First-principles data

VZnPt7 (space group Imm2); HSE06; enthalpy of formation: -0.43 eV/atom
bismuth(III) fluoride (space group Cmcm); HSE06; enthalpy of formation: -2.43 eV/atom [experiment: BiF3 (phase not stated): formation enthalpy -900 kJ/mol (298 K)]
Ba4SO3 (space group Cmce); HSE06; enthalpy of formation: -2.39 eV/atom
Sc6InN7 (space group I4/mmm); r2SCAN+D3(BJ); enthalpy of formation: -1.94 eV/atom
FeGeOSe (space group Pca2_1); BEEF-vdW (remark: not the ground state); enthalpy of formation: -0.57 eV/atom
Sc3Mn2IrSnGe2 (space group Amm2); PBEsol; enthalpy of formation: -0.61 eV/atom
Ba2Pt2Al3 (space group C2/m); r²SCAN; enthalpy of formation: -0.84 eV/atom
W2ReS4Se2 (space group Cm); rVV10; enthalpy of formation: -0.57 eV/atom
Li3Zn5Ag6 (space group Amm2); PET-OMAD-S (machine-learned potential); enthalpy of formation: -0.15 eV/atom
Pt3AgO6 (space group Cmmm); MACE-MPA-0 (machine-learned potential); enthalpy of formation: -0.59 eV/atom
HfNbCoSi2 (space group C2/m); MACE-MPA-0 (machine-learned potential); enthalpy of formation: -0.77 eV/atom
Y2NiSi2 (space group C2/m); PBEsol; enthalpy of formation: -0.89 eV/atom
MgHfNi2Bi2 (space group I-42d); r²SCAN; enthalpy of formation: -0.36 eV/atom
TiGeTe6 (space group C2/m), 2D form, 1 ML; PET-OMat-S+D3(BJ) (machine-learned potential); enthalpy of formation: -0.19 eV/atom
Pt4NiAu (space group P4/mmm); HSE06 (remark: doubtful: it includes the strain energy of another functional's geometry); enthalpy of formation: -0.13 eV/atom
ordered InAs0.5Sb0.5 (space group Pmc2_1); LAK (remark: doubtful: it includes the strain energy of another functional's geometry); enthalpy of formation: -0.35 eV/atom
CuAg2InTiSe4 (space group P-42m); r²SCAN; enthalpy of formation: -0.56 eV/atom
SnZrBr6 (space group R-3); PBEsol; enthalpy of formation: -1.30 eV/atom
Ba2Sn3PbTe6 (space group Cm); BLYP (remark: doubtful: it includes the strain energy of another functional's geometry); enthalpy of formation: -0.86 eV/atom
Ca2Mg3Ag (space group P6_3/mmc); r²SCAN; enthalpy of formation: -0.18 eV/atom
RbScHgF6 (space group P312); PBEsol; enthalpy of formation: -2.86 eV/atom
LuAu4 (space group I4/m); PET-OMat-S (machine-learned potential); enthalpy of formation: -0.62 eV/atom
Mn2TiSe4 (space group Cm); LDA (remark: doubtful: it includes the strain energy of another functional's geometry); enthalpy of formation: -0.63 eV/atom
ordered Mo0.75W0.25Pt2 (space group C2/m); PBEsol; enthalpy of formation: -0.40 eV/atom